Simulation summary

Calculations on substitutional gallium (Ga_Si) near the interface in an amorphous SiO2-on-InGaZnO4 stack, both layers amorphous (a-SiO2 side, 0.1 Å from interface 1, site with 4 O nearest neighbors) with DFT-HSE06 (remark: one site in one model; shallow levels aren't counted) yield an equilibrium trap charge state with EF at Ev of a-InGaZnO4 of 1 e and an equilibrium charge state at EF = EC in a-InGaZnO4 of -1 e.